First-principles data

## GeSb2SeTe3 (R3m), sheet, 1 layer
rev-vdW-DF2 results
average nearest-neighbor distance ⟨dNN⟩: 2.946 angstrom
vertical distance between the top and bottom atoms: 10.86 angstrom
unit-cell parameter a: 4.182 angstrom